formula	symmetry	method	result
Al35As36P	P-3m1	DFT (r2SCAN)	shear modulus 43 GPa; Young's modulus 112 GPa
LiLaBi<sub>3</sub>	Pbcm	r²SCAN+rVV10	net magnetic moment 0.00 μB per atom
Y3ThAs4	Cmmm	r²SCAN+rVV10	volume 25.1 Å³ per atom
(001) NaBi<sub>3</sub>O<sub>4</sub>Br<sub>2</sub> surface	Amm2	DFT (r2SCAN)	surface energy 0.32 J/m²